We ran HSE06 + transition-state theory with a kT/h prefactor on near-interface V_O, SiO₂ on Si-strained Si₀.₇₅Ge₀.₂₅(001) (0.9 Å into the Si0.75Ge0.25 from interface 1, total charge 0, reaction: Si-Si + HCl → Si-Cl + H-Si) (remark: one path at one site in one model; more than one step, with one saddle converged; not checked against measurements) and found that its log10 of the forward rate constant (s⁻¹) from the ZPE-corrected barrier at 125 °C is 5.8, its log10 of the forward rate constant (s⁻¹) from the ZPE-corrected barrier at 400 °C is 8.9, its log10 of the reverse-reaction rate per second with zero-point vibrational energy correction, 125 °C is -8.4 and its log10 of the reverse-reaction rate per second with zero-point vibrational energy correction, 400 °C is 0.5.
When a regular Hf-O bond near the interface of HfO2 on Si(001) (1.7 Å into the amorphous HfO2 from interface 1, the upper (001) face of Si against HfO2, total charge 0, reaction: among the atoms of Hf-O + HF, a step that breaks Si-O, O-Hf, O-H and Hf-F and forms Si-F, O-H and O-Hf) is calculated with r2SCAN + transition-state theory with a kT/h prefactor (remark: one path at one site in one model; a more direct path may be much lower; an end point may not be fully relaxed; not checked against measurements), the log10 of the forward rate constant (s⁻¹) from the ZPE-corrected barrier at 125 °C is -17.6, the log10 of the forward rate constant (s⁻¹) from the ZPE-corrected barrier at 400 °C is -4.9, the log10 of the reverse-reaction rate per second with zero-point vibrational energy correction, 125 °C is 1.4 and the log10 of the reverse-reaction rate per second with zero-point vibrational energy correction, 400 °C is 6.3.